Calculated properties

At the PBE+D3(BJ) level, Ga2AlIn3P3As3 in P31m, no. 157 shows a mixing enthalpy with respect to P3m1 InGaPAs and P3m1 InAlPAs of 1.125 meV atom⁻¹.